Compound  Space group  Theory  Computed smallest valence-to-conduction band gap at the same k-point [eV]
In₂GaF₅  #107  DD-RSH-CAM  4.756